First-principles data

Compound & Symmetry & System & Functional & Remark & Result \\
\hline
beta-trisilicon tetranitride & - & P replacing Si (P$_{Si}$), charge 0, spin 1/2, about C1 symmetry, nucleus: N with 1 P at 1.69 Å and 2 Si at 1.74 to 1.75 Å, 1.69 Å from the atom with the most spin & DD-PBE0 on HSE06 geometries & this charge is never the stable one & ¹⁴N Fermi contact hyperfine constant 23.4 MHz; ¹⁴N anisotropic hyperfine constant b (A∥ = a + 2b) 2.77 MHz; e²Qq/h (¹⁴N) -3.22 MHz; net spin within the atom's Voronoi cell 0.069 electrons \\
wurtzite aluminium nitride & P6$_{3}$mc & C-H pair (C$_{N}$–H$_{i}$), charge +1, spin 1/2, about Cs symmetry, nucleus: N with 4 Al at 1.84 to 1.92 Å, 3.18 Å from the atom with the most spin & DFT-HSE06 & - & ¹⁴N Fermi contact hyperfine constant 2.94 MHz; ¹⁴N anisotropic hyperfine constant b (A∥ = a + 2b) 2.72 MHz; e²Qq/h (¹⁴N) 0.33 MHz; η$_{EFG}$ 0.65; net spin within the atom's Voronoi cell 0.048 electrons; s-orbital spin population in the atom's PAW sphere 0.002 electrons \\
wurtzite GaN & P63mc & P on N's site next to a vacancy of N, charge 0, spin 1/2, about Cs symmetry, nucleus: N with 4 Ga at 1.93 to 1.97 Å, 4.69 Å from the atom with the most spin & DD-PBE0 on HSE06 geometries & - & ¹⁴N Fermi contact hyperfine constant 29.2 MHz; ¹⁴N anisotropic hyperfine constant b (A∥ = a + 2b) 3.65 MHz; e²Qq/h (¹⁴N) -0.16 MHz; net spin within the atom's Voronoi cell 0.078 electrons \\
Si2N2O & Cmc21 & C on N's site next to interstitial H, charge -1, spin 1/2, about C1 symmetry, nucleus: N with 3 Si at 1.68 to 1.74 Å, 2.27 Å from the atom with the most spin & DFT-HSE06 & this charge is never the stable one & ¹⁴N Fermi contact hyperfine constant 7.82 MHz; ¹⁴N anisotropic hyperfine constant b (A∥ = a + 2b) 1.65 MHz; e²Qq/h (¹⁴N) -1.88 MHz; η$_{EFG}$ 0.24; net spin within the atom's Voronoi cell 0.030 electrons; s-orbital spin population in the atom's PAW sphere 0.003 electrons \\
h-boron nitride & P6$_{3}$/mmc & vacancy-H pair (v$_{B}$–H$_{i}$), at the measured lattice, charge -1, spin 1/2, about C2v symmetry, nucleus: N with 2 B at 1.39 to 1.41 Å, with the most spin, mean of 2 alike & PBEsol on HSE06 geometries & - & ¹⁴N Fermi contact hyperfine constant 67.6 MHz; ¹⁴N anisotropic hyperfine constant b (A∥ = a + 2b) 20.3 MHz; e²Qq/h (¹⁴N) 0.83 MHz; net spin within the atom's Voronoi cell 0.403 electrons \\